tetragonal Al2PdSe4 [I-42m, #121] was studied in rMS-RPBEl, where its density of states within about 0.2 eV of the Fermi level equals 0.679 states/eV per atom. Within GGA-PBEsol, LaCoCd5 [P4/mmm] (on the lattice of LaCoIn5) is found to have a density of states within about 0.2 eV of the Fermi level of 1.014 states/eV per atom, a spin polarisation near the Fermi level of -19.12 % and a largest spin moment on one atom of 1.126 μB. Within r²SCAN, tetragonal CuNb2 [I4/mcm, #140] is found to have a density of states within about 0.2 eV of the Fermi level of 0.818 states/eV per atom. Within r²SCAN, IrPd2NiGe2 [P-4m2] is found to have a density of states within about 0.2 eV of the Fermi level of 0.338 states/eV per atom, a Drude plasma energy (mean over directions) of 4.079 eV, a Drude plasma energy (in the basal plane) of 4.327 eV, a Drude plasma energy (along c) of 3.530 eV, a resistivity times mean free path, ρλ (mean over directions) of 16.05 10⁻¹⁶ Ω m² and a resistivity times mean free path, ρλ (in the basal plane) of 14.32 10⁻¹⁶ Ω m². Within HSE, monoclinic Al2CuPtAg2 [C2, #5] is found to have a density of states within about 0.2 eV of the Fermi level of 0.302 states/eV per atom. TaGe2 [P4/nmm] was studied in HSE, where its density of states within about 0.2 eV of the Fermi level equals 0.319 states/eV per atom. Within r²SCAN, Hf2Nb3Pt [R-3m] is found to have a density of states within about 0.2 eV of the Fermi level of 0.692 states/eV per atom. Within GGA-PBEsol, orthorhombic Ag3CaSi2 [Cmmm, #65] is found to have a density of states within about 0.2 eV of the Fermi level of 0.306 states/eV per atom, a shear modulus (Hill average) of 38.45 GPa, a Young's modulus (Hill average) of 100.7 GPa, a Drude plasma energy (mean over directions) of 5.862 eV, a resistivity times mean free path, ρλ (mean over directions) of 13.18 10⁻¹⁶ Ω m² and a Poisson's ratio (Hill average) of 0.309.